{"compound": "a-HfO2 with 6.7 F/nm²", "system": "reaction HfI* + 3 F* → Hf vacancy + HfF3I(g) at a top Hf atom (originally bonded to 5 F and 1 O), 1.19 nm² cell", "method": "rev-vdW-DF2//r2SCAN+rVV10", "remark": "not checked against measurements; one patch of a glass that a learned potential made; the surface is metastable, as it has a lower form", "energy cost of releasing the etch product from the surface into the gas phase [eV]": 3.44}
{"compound": "β-ZrF4(100)", "system": "reaction ZrBr2* + 2 F* → Zr vacancy + ZrF2Br2(g) at a top Zr atom (originally bonded to 6 F), 1.54 nm² cell", "method": "HSE06-D3(BJ)//r2SCAN+rVV10", "remark": "not checked against measurements; a state may be metastable", "energy cost of releasing the etch product from the surface into the gas phase [eV]": 2.97}
{"compound": "(01-12)-oriented InF3 surface", "system": "reaction In(CH3)* + 2 F* → In vacancy + InF2(CH3)(g) at a top In atom (originally bonded to 6 F), 1.17 nm² cell", "method": "r2SCAN+rVV10", "remark": "not checked against measurements", "energy cost of releasing the etch product from the surface into the gas phase [eV]": 3.81}
{"compound": "β-ZrF4(100)", "system": "reaction ZrCl* + 3 F* → Zr vacancy + ZrF3Cl(g) at a top Zr atom (originally bonded to 6 F), 1.54 nm² cell", "method": "HSE06-D3(BJ)//r2SCAN+rVV10", "remark": "not checked against measurements", "energy cost of releasing the etch product from the surface into the gas phase [eV]": 3.07}
{"compound": "5-fold site of α-AlF3(01-12)", "system": "reaction Al(Me2amd)3* → Al vacancy + Al(Me2amd)3(g) (Me2amd = N,N'-dimethylacetamidinate) at a top Al atom (originally bonded to 5 F), 1.92 nm² cell", "method": "RPBE//r2SCAN+rVV10", "remark": "not checked against measurements; a state may be metastable", "energy cost of releasing the etch product from the surface into the gas phase [eV]": -0.11}
{"compound": "(10-10)-oriented LaCl3 surface", "system": "reaction LaH3* → La vacancy + LaH3(g) at a top La atom (originally bonded to 8 Cl), 1.96 nm² cell", "method": "RPBE//r2SCAN+rVV10", "remark": "not checked against measurements", "energy cost of releasing the etch product from the surface into the gas phase [eV]": 4.17}
{"compound": "fluorinated β-Ga2O3(010), with 11.6 F per nm²", "system": "reaction Ga(SCH3)3* → Ga vacancy + Ga(SCH3)3(g) at a top Ga atom (originally bonded to 3 F and 2 O), 1.37 nm² cell", "method": "r2SCAN+rVV10", "remark": "not checked against measurements; a state may be metastable; the surface is metastable, as it has a lower form", "energy cost of releasing the etch product from the surface into the gas phase [eV]": 5.31}
{"compound": "fluorine-passivated α-Al2O3(0001) with 15.3 fluorine atoms per nm²", "system": "reaction Al(NH3)2* + 3 F* → Al vacancy + AlF3(NH3)2(g) at a top Al atom (originally bonded to 3 O and 3 F), 1.37 nm² cell", "method": "r2SCAN+rVV10", "remark": "not checked against measurements", "energy cost of releasing the etch product from the surface into the gas phase [eV]": 2.50}
{"compound": "(0001)-oriented LaF3 surface", "system": "reaction La(CO)2* + 3 F* → La vacancy + LaF3(CO)2(g) at a top La atom (originally bonded to 9 F), 1.33 nm² cell", "method": "RPBE//r2SCAN+rVV10", "remark": "not checked against measurements; a state may be metastable", "energy cost of releasing the etch product from the surface into the gas phase [eV]": -0.62}
{"compound": "(10-14)-oriented CoCl2 surface", "system": "reaction Co(PEt3)* + 2 Cl* → Co vacancy + CoCl2(PEt3)(g) at a top Co atom (originally bonded to 5 Cl), 1.49 nm² cell", "method": "RPBE//r2SCAN+rVV10", "remark": "not checked against measurements; another spin state is close in energy", "energy cost of releasing the etch product from the surface into the gas phase [eV]": 0.18}
{"compound": "ZnF2(110) with one added ZnF2 unit", "system": "reaction Zn(hfac)2* → Zn(hfac)2(g) at the added Zn atom (originally bonded to 5 F), 1.65 nm² cell", "method": "r2SCAN+rVV10", "remark": "not checked against measurements; a structure isn't fully relaxed", "energy cost of releasing the etch product from the surface into the gas phase [eV]": 2.77}
{"compound": "amorphous GaF3", "system": "reaction Ga(acac)3* → Ga vacancy + Ga(acac)3(g) at a top Ga atom (originally bonded to 5 F), 1.39 nm² cell", "method": "r2SCAN+rVV10", "remark": "not checked against measurements; a state may be metastable; crowded by its periodic images; one site of one small amorphous model", "energy cost of releasing the etch product from the surface into the gas phase [eV]": 2.89}
{"compound": "clean w-ZnO(10-10)", "system": "reaction ZnCl2(PEt3)* + 2 H* (on O) → Zn vacancy holding 2 H + ZnCl2(PEt3)(g) at a top Zn atom (originally bonded to 3 O), 1.34 nm² cell", "method": "RPBE//r2SCAN+rVV10", "remark": "not checked against measurements; a state may be metastable", "energy cost of releasing the etch product from the surface into the gas phase [eV]": 1.09}
{"compound": "amorphous HfF4", "system": "reaction Hf(CO)* + 4 F* → Hf vacancy + HfF4(CO)(g) at a top Hf atom (originally bonded to 6 F), 1.39 nm² cell", "method": "rev-vdW-DF2//r2SCAN+rVV10", "remark": "not checked against measurements; one site of one small amorphous model", "energy cost of releasing the etch product from the surface into the gas phase [eV]": 2.37}
{"compound": "delta-ZnCl2 (100)", "system": "reaction Zn(NMe3)2* + 2 Cl* → Zn vacancy + ZnCl2(NMe3)2(g) at a top Zn atom (originally bonded to 4 Cl), 1.82 nm² cell", "method": "ωB97M-V//r2SCAN+rVV10", "remark": "not checked against measurements; a state may be metastable; includes a rearrangement of the surface", "energy cost of releasing the etch product from the surface into the gas phase [eV]": 1.75}
{"compound": "fluorinated bixbyite In2O3(111) with 3.4 F/nm²", "system": "reaction InH3* → In vacancy + InH3(g) at a top In atom (originally bonded to 3 O and 3 F), 1.78 nm² cell", "method": "RPBE//r2SCAN+rVV10", "remark": "not checked against measurements; a state may be metastable", "energy cost of releasing the etch product from the surface into the gas phase [eV]": 1.24}